First-principles data

With GGA-PBE, we obtain for monoclinic Pt$_{2}$Ni$_{2}$Ga$_{3}$Al$_{3}$ in Pm, No. 6 a mean separation ⟨d⟩ between nickel and its 11 closest neighbors of 2.639 Å.